Calculated properties

gaseous B(tBu)Cl2, name: (tert-butyl)dichloroborane by G0W0@ωB97X-D3(BJ)//ωB97X-D3(BJ) -> binding energy of occupied level 1 (counted from the highest, with levels of like energy grouped) 10.9 eV, binding energy of occupied level 2 (counted from the highest, with levels of like energy grouped) 11.5 eV, binding energy of occupied level 3 (counted from the highest, with levels of like energy grouped) 12.0 eV, binding energy of occupied level 4 (counted from the highest, with levels of like energy grouped) 12.1 eV, binding energy of occupied level 5 (counted from the highest, with levels of like energy grouped) 13.0 eV, binding energy of occupied level 6 (counted from the highest, with levels of like energy grouped) 13.4 eV
gaseous P(vinyl)2, name: divinylphosphorus by G0W0@ωB97X-D3(BJ)//ωB97X-D3(BJ) (remark: not checked against measurements) -> binding energy of occupied level 1 (counted from the highest, with levels of like energy grouped) 7.6 eV, binding energy of occupied level 2 (counted from the highest, with levels of like energy grouped) 9.9 eV, binding energy of occupied level 3 (counted from the highest, with levels of like energy grouped) 10.1 eV, binding energy of occupied level 4 (counted from the highest, with levels of like energy grouped) 10.2 eV, binding energy of occupied level 5 (counted from the highest, with levels of like energy grouped) 10.7 eV, binding energy of occupied level 6 (counted from the highest, with levels of like energy grouped) 11.2 eV